r2SCAN on r2SCAN+rVV10 geometries predicts that a C atom (in a molecule with no bond to the surface; bonded to 3 C and Hf; one of 2 alike) of intact adsorbed Hf(MeCp)2Me(OMe) on am-SiO2 with a surface concentration of 4.1 Si-CH3 moieties per nm² (θ = 0.69 nm⁻²) (remark: one small patch, and a learned potential made the glass) has a Bader charge of C (ground state) of -0.15 e, a Bader charge of C (with the core hole, counting its charge) of -1.27 e, an adsorbate's gain of Bader electrons with the core hole (which overstates the charge transfer) of 0.04 and a range of the initial-state C 1s shifts over the like atoms (highest less lowest) of 0.25 eV.